At the PBEsol level, brookite (titanium(IV) oxide) (+1.5% (001) biaxial strain) shows a theoretical lowest direct bandgap of 2.289 eV. When unstrained TiO2 (brookite, Pbca) is measured, the band gap is 3.0 eV.
At the BLYP level, Mn2 V1 (#227) shows a volume of 12.2 A^3/atom.
According to PET-OMat-S+D3(BJ) (machine-learned potential), Ag1 As2 Rb5 (#166) has a frequency of the lowest Γ-point optical mode (negative values denote imaginary frequencies) of 35.13 cm^-1.
According to MGGAC, As3 P1 Pu4 (#221) (+0.5% (001) biaxial strain) has a DOS within ~0.2 eV of EF of 0.617 states/eV per atom, a spin polarisation of the electronic states near the Fermi level of 77.54 % and a largest atomic spin magnetic moment of 4.903 μ_B.